DFT results

We ran r²SCAN on orthorhombic MoNb3O8 (Cmmm, no. 65) (-3% biaxial strain in the (100) plane) and found that its lattice constant a is 6.682 Å, its lattice constant b is 7.007 Å, its lattice constant c is 5.734 Å, its density is 6.218 g/cm³, its mean distance to the nearest neighbour is 1.975 Å and its shortest distance from Nb to its first shell of neighbours is 1.937 Å.